DFT results

Task: estimate the r2SCAN result for an O atom (bonded to 1 Ga and 2 Zn at 1.80 to 1.97 Å) in InGaZnO4 in a low-density amorphous state at 5.53 g/cm³ (defect-free, quenched sample 1) (remark: such values missed their lab check; a learned potential made the glass; the sign means little, as η is near 1).
Answer: electric quadrupole coupling constant C_Q of the O-17 nucleus 4.53 MHz and asymmetry parameter η of the electric field gradient tensor 0.94

Task: estimate the r2SCAN result for an O atom (bonded to 3 Ga; 3.47 Å from the defect) at interstitial H (charge -1; as a hydroxyl; nearest metals Ga at 2.6 Å, Ga at 2.6 Å, Ga at 2.8 Å, Ga at 2.8 Å and Ga at 2.9 Å) in amorphous Ga2O3 (remark: such values missed their lab check; a learned potential made the glass; metals trap two of the electrons, and in HSE06 such forms are almost never as stable as charge +1).
Answer: electric quadrupole coupling constant C_Q of the O-17 nucleus 5.76 MHz and asymmetry parameter η of the electric field gradient tensor 0.39

Task: estimate the r2SCAN with semicore states result for an O atom (bonded to 4 In at 2.05 to 2.24 Å) in In2O3 (amorphous) (defect-free, quenched sample 2) (remark: such values missed their lab check; a learned potential made the glass).
Answer: electric quadrupole coupling constant C_Q of the O-17 nucleus -1.96 MHz

Task: estimate the r2SCAN result for an O atom (bonded to 1 In, 1 Ga and 1 Zn; 2.91 Å from the defect) at an O vacancy holding two H (charge +2; as one H on metal and a hydroxyl; the missing O was bonded to 1 Ga and 3 Zn; nearest metals Zn at 1.8 Å, Zn at 1.9 Å, Zn at 2.1 Å, Ga at 2.4 Å and In at 3.4 Å) in amorphous indium gallium zinc oxide with an atomic ratio of In:Ga:Zn = 1:2:1 (remark: such values missed their lab check; a learned potential made the glass).
Answer: electric quadrupole coupling constant C_Q of the O-17 nucleus 4.91 MHz and asymmetry parameter η of the electric field gradient tensor 0.07

Q: What does HSE06 on r2SCAN geometries give for an O atom (bonded to 4 In; 3.13 Å from the defect) at an O vacancy holding one H (charge +1; as H on metal; the missing O was bonded to 4 In; nearest metals In at 2.2 Å, In at 2.2 Å, In at 2.3 Å, In at 2.3 Å and In at 3.4 Å) in amorphous indium gallium zinc oxide with an atomic ratio of In:Ga:Zn = 10:1:1 (remark: such values missed their lab check; a learned potential made the glass)?
A: The electric quadrupole coupling constant C_Q of the O-17 nucleus is -1.98 MHz.

Q: What does LAK on r2SCAN geometries give for an O atom (bonded to 3 In; 3.74 Å from the defect) at interstitial H (charge -1; as a hydroxyl; nearest metals Ga at 2.5 Å, Ga at 2.5 Å, In at 2.5 Å, In at 2.6 Å and In at 2.7 Å) in amorphous InGaO_x (In/Ga = 3/1) (remark: such values missed their lab check; a learned potential made the glass; metals trap two of the electrons, and in HSE06 such forms are almost never as stable as charge +1)?
A: The electric quadrupole coupling constant C_Q of the O-17 nucleus is -3.17 MHz.

Q: What does r2SCAN give for an O atom (bonded to 2 In, 1 Ga and 1 Zn at 1.85 to 2.47 Å) in amorphous In-Ga-Zn oxide (In:Ga:Zn = 1:3:2) (defect-free, quenched sample 3) (remark: such values missed their lab check; a learned potential made the glass)?
A: The electric quadrupole coupling constant C_Q of the O-17 nucleus is 4.70 MHz and the asymmetry parameter η of the electric field gradient tensor is 0.19.

Q: What does r2SCAN give for an O atom (neighbours Zn at 1.94 Å (which has 4 O), In at 2.15 Å (5 O), Zn at 2.16 Å (5 O), In at 2.24 Å (5 O); 3.34 Å from the defect) at an O vacancy holding one H (charge +1; as H on metal; the missing O was bonded to 1 In and 2 Zn; nearest metals Zn at 2.0 Å, Zn at 2.2 Å, In at 2.5 Å, Zn at 3.0 Å and In at 3.1 Å) in amorphous indium gallium zinc oxide with an atomic ratio of In:Ga:Zn = 2:1:3 (remark: such values missed their lab check; a learned potential made the glass)?
A: The electric quadrupole coupling constant C_Q of the O-17 nucleus is -3.84 MHz and the asymmetry parameter η of the electric field gradient tensor is 0.84.

Q: What does LAK on r2SCAN geometries give for an O atom (bonded to 4 Zn; 2.77 Å from the defect) at an O vacancy holding one H (charge -1; as H on metal; the missing O was bonded to 1 Ga and 3 Zn; nearest metals Zn at 1.4 Å, Zn at 1.9 Å, Zn at 2.0 Å, Ga at 2.3 Å and Zn at 3.3 Å) in amorphous GaZnO_x (Ga/Zn = 1/5) (remark: such values missed their lab check; a learned potential made the glass; it may ionize in a larger cell; metals trap two of the electrons, and in HSE06 such forms are almost never as stable as charge +1)?
A: The electric quadrupole coupling constant C_Q of the O-17 nucleus is -3.20 MHz.

Q: What does r2SCAN with semicore states give for an O atom (bonded to 2 In and 2 Zn at 2.00 to 2.19 Å) in amorphous indium gallium zinc oxide with an atomic ratio of In:Ga:Zn = 5:1:6 (defect-free, quenched sample 2) (remark: such values missed their lab check; a learned potential made the glass; the sign means little, as η is near 1)?
A: The electric quadrupole coupling constant C_Q of the O-17 nucleus is 3.21 MHz.

Q: What does LAK on r2SCAN geometries give for an O atom (bonded to 1 In and 2 Ga; 3.47 Å from the defect) at interstitial H (charge +1; as a hydroxyl; nearest metals Ga at 2.4 Å, Zn at 2.5 Å, Ga at 3.1 Å, In at 3.2 Å and Zn at 3.7 Å) in amorphous In-Ga-Zn oxide (In:Ga:Zn = 3:2:1) (remark: such values missed their lab check; a learned potential made the glass)?
A: The electric quadrupole coupling constant C_Q of the O-17 nucleus is 5.83 MHz.

Q: What does LAK on r2SCAN geometries give for an O atom (bonded to 1 In and 2 Zn; 3.44 Å from the defect) at an O vacancy (charge 0; the missing O was bonded to 2 In and 2 Zn; nearest metals In at 1.5 Å, Zn at 1.9 Å, In at 2.6 Å, Zn at 3.0 Å and Zn at 3.0 Å) in amorphous In-Zn oxide (In:Zn = 1:2) (remark: such values missed their lab check; a learned potential made the glass)?
A: The electric quadrupole coupling constant C_Q of the O-17 nucleus is 3.24 MHz.

Task: estimate the r2SCAN result for an O atom (bonded to 1 In and 3 Zn; 3.62 Å from the defect) at interstitial H (charge -1; as a hydroxyl; nearest metals Ga at 2.5 Å, Zn at 2.7 Å, In at 2.8 Å, Ga at 3.4 Å and Zn at 3.6 Å) in amorphous indium gallium zinc oxide with an atomic ratio of In:Ga:Zn = 1:1:4 (remark: such values missed their lab check; a learned potential made the glass; metals trap two of the electrons, and in HSE06 such forms are almost never as stable as charge +1; includes a lasting rearrangement of the glass).
Answer: electric quadrupole coupling constant C_Q of the O-17 nucleus 2.35 MHz and asymmetry parameter η of the electric field gradient tensor 0.61

Task: estimate the LAK on r2SCAN geometries result for an O atom (bonded to 2 Ga and 1 Zn; 3.20 Å from the defect) at interstitial H (charge -1; as a hydroxyl; nearest metals Ga at 2.4 Å, In at 2.5 Å, In at 2.6 Å, Zn at 2.7 Å and In at 3.0 Å) in amorphous indium gallium zinc oxide with an atomic ratio of In:Ga:Zn = 2:1:1 (remark: such values missed their lab check; a learned potential made the glass; it may ionize in a larger cell; metals trap two of the electrons, and in HSE06 such forms are almost never as stable as charge +1).
Answer: electric quadrupole coupling constant C_Q of the O-17 nucleus 4.42 MHz

Q: What does HSE06 on r2SCAN geometries give for an O atom (bonded to 1 In and 2 Ga at 1.84 to 2.17 Å) (the higher in coupling of 2 such) in amorphous InGaO_x (In/Ga = 1/2) (defect-free, quenched sample 1) (remark: such values missed their lab check; a learned potential made the glass)?
A: The electric quadrupole coupling constant C_Q of the O-17 nucleus is 4.55 MHz.

Task: estimate the LAK on r2SCAN geometries result for an O atom (bonded to 1 In, 1 Ga and 1 Zn at 1.85 to 2.09 Å) in amorphous In-Ga-Zn oxide (In:Ga:Zn = 1:1:2) (defect-free, quenched sample 4) (remark: such values missed their lab check; a learned potential made the glass).
Answer: electric quadrupole coupling constant C_Q of the O-17 nucleus 4.93 MHz

Task: estimate the LAK on r2SCAN geometries result for an O atom (bonded to 4 Zn; 3.80 Å from the defect) at interstitial H (charge +1; as a hydroxyl; nearest metals Zn at 2.4 Å, Zn at 2.5 Å, Zn at 2.6 Å, In at 2.8 Å and In at 3.6 Å) in amorphous indium gallium zinc oxide with an atomic ratio of In:Ga:Zn = 4:2:3 (remark: such values missed their lab check; a learned potential made the glass; includes a lasting rearrangement of the glass).
Answer: electric quadrupole coupling constant C_Q of the O-17 nucleus 1.97 MHz

Q: What does HSE06 on r2SCAN geometries give for an O atom (bonded to 4 In; 3.94 Å from the defect) at interstitial H (charge -1; as a hydroxyl; nearest metals Zn at 2.4 Å, In at 2.6 Å, In at 2.7 Å, In at 2.7 Å and In at 2.8 Å) in amorphous indium gallium zinc oxide with an atomic ratio of In:Ga:Zn = 5:1:3 (remark: such values missed their lab check; a learned potential made the glass; it may ionize in a larger cell; metals trap two of the electrons, and in HSE06 such forms are almost never as stable as charge +1)?
A: The electric quadrupole coupling constant C_Q of the O-17 nucleus is 0.46 MHz.

Task: estimate the LAK on r2SCAN geometries result for an O atom (bonded to 2 In and 1 Ga; 3.69 Å from the defect) at interstitial H (charge -1; as a hydroxyl; nearest metals Ga at 2.4 Å, Zn at 2.6 Å, Zn at 2.6 Å, In at 2.8 Å and Ga at 2.9 Å) in amorphous indium gallium zinc oxide with an atomic ratio of In:Ga:Zn = 2:2:1 (remark: such values missed their lab check; a learned potential made the glass; it may ionize in a larger cell; metals trap two of the electrons, and in HSE06 such forms are almost never as stable as charge +1).
Answer: electric quadrupole coupling constant C_Q of the O-17 nucleus -3.20 MHz

Q: What does LAK on r2SCAN geometries give for an O atom (bonded to 3 In and 1 Zn; 3.74 Å from the defect) at interstitial H (charge -1; as a hydroxyl; nearest metals Zn at 2.1 Å, In at 2.5 Å, In at 2.5 Å, In at 2.6 Å and In at 3.2 Å) in amorphous InZnO_x (In/Zn = 5/1) (remark: such values missed their lab check; a learned potential made the glass; it may ionize in a larger cell; metals trap two of the electrons, and in HSE06 such forms are almost never as stable as charge +1)?
A: The electric quadrupole coupling constant C_Q of the O-17 nucleus is -2.85 MHz.

Q: What does LAK on r2SCAN geometries give for an O atom (bonded to 2 In and 2 Zn; 2.90 Å from the defect) at an O vacancy (charge 0; the missing O was bonded to 3 In; nearest metals In at 1.8 Å, In at 1.9 Å, In at 2.7 Å, Zn at 3.0 Å and Zn at 3.3 Å) in amorphous In-Zn oxide (In:Zn = 1:1) (remark: such values missed their lab check; a learned potential made the glass)?
A: The electric quadrupole coupling constant C_Q of the O-17 nucleus is 2.23 MHz.

Q: What does LAK on r2SCAN geometries give for an O atom (bonded to 1 In and 3 Zn at 1.94 to 2.25 Å) in amorphous InZnO_x (In/Zn = 2/1) (defect-free, quenched sample 2) (remark: such values missed their lab check; a learned potential made the glass)?
A: The electric quadrupole coupling constant C_Q of the O-17 nucleus is 1.78 MHz.

Q: What does HSE06 on r2SCAN geometries give for an O atom (of a hydroxyl; neighbours In at 2.25 Å (which has 5 O), In at 2.27 Å (6 O), In at 2.34 Å (6 O); H at 0.994 Å; 0.99 Å from the defect) at interstitial H (charge -1; as a hydroxyl; nearest metals Zn at 2.6 Å, In at 2.7 Å, In at 2.8 Å, Zn at 2.9 Å and Zn at 2.9 Å) in amorphous InZnO_x (In/Zn = 1/3) (remark: such values missed their lab check; a learned potential made the glass; it may ionize in a larger cell; metals trap two of the electrons, and in HSE06 such forms are almost never as stable as charge +1)?
A: The electric quadrupole coupling constant C_Q of the O-17 nucleus is -4.82 MHz and the asymmetry parameter η of the electric field gradient tensor is 0.47.

Q: What does r2SCAN give for an O atom (bonded to 1 Ga and 3 Zn; 3.92 Å from the defect) at an O vacancy holding two H (charge +2; as one H on metal and a hydroxyl; the missing O was bonded to 1 Ga and 3 Zn; nearest metals Ga at 1.9 Å, Zn at 1.9 Å, Zn at 2.1 Å, Zn at 2.8 Å and Zn at 3.3 Å) in amorphous GaZnO_x (Ga/Zn = 1/2) (remark: such values missed their lab check; a learned potential made the glass)?
A: The electric quadrupole coupling constant C_Q of the O-17 nucleus is 3.00 MHz and the asymmetry parameter η of the electric field gradient tensor is 0.59.

Task: estimate the r2SCAN result for an O atom (bonded to 2 In and 2 Zn; 3.73 Å from the defect) at interstitial H (charge -1; as a hydroxyl; nearest metals Zn at 2.3 Å, Zn at 2.5 Å, In at 2.8 Å, In at 2.8 Å and Zn at 2.9 Å) in amorphous indium gallium zinc oxide with an atomic ratio of In:Ga:Zn = 3:1:2 (remark: such values missed their lab check; a learned potential made the glass; it may ionize in a larger cell; metals trap two of the electrons, and in HSE06 such forms are almost never as stable as charge +1).
Answer: electric quadrupole coupling constant C_Q of the O-17 nucleus 1.82 MHz and asymmetry parameter η of the electric field gradient tensor 0.79

Q: What does LAK on r2SCAN geometries give for an O atom (bonded to 2 Ga and 2 Zn; 2.81 Å from the defect) at an O vacancy (charge +2; the missing O was bonded to 1 In and 2 Ga; nearest metals Ga at 2.6 Å, In at 2.7 Å, Ga at 2.8 Å, Zn at 3.3 Å and Ga at 3.3 Å) in amorphous indium gallium zinc oxide with an atomic ratio of In:Ga:Zn = 2:1:2 (remark: such values missed their lab check; a learned potential made the glass)?
A: The electric quadrupole coupling constant C_Q of the O-17 nucleus is -2.39 MHz.

Task: estimate the HSE06 on r2SCAN geometries result for an O atom (bonded to 3 Ga; 2.98 Å from the defect) at an O vacancy (charge +2; the missing O was bonded to 1 In and 2 Ga; nearest metals Ga at 2.3 Å, Ga at 2.3 Å, Ga at 2.6 Å, Ga at 2.8 Å and In at 3.1 Å) in amorphous InGaO_x (In/Ga = 1/1) (remark: such values missed their lab check; a learned potential made the glass).
Answer: electric quadrupole coupling constant C_Q of the O-17 nucleus 6.43 MHz